Within PBEsol, monoclinic Ag2Sb2MnSe6 (C2/c) is found to have a net magnetic moment μ of 0.3 μB/atom.
tetragonal Cu4IrNiAl6 (P4mm) was studied in r2SCAN, where its density of electronic states g(E) within roughly 0.4 eV on either side of the Fermi level equals 0.239 states/eV per atom.
Si2N2O (Cmc21) (+2.4% shear strain between [100] and [010]) was studied in r2SCAN, where its calculated direct band gap equals 5.618 eV.
Within HSE06+D3, trigonal Ga3Se2S (P3m1) (at 4 GPa) is found to have a calculated band-gap energy of 1.6 eV.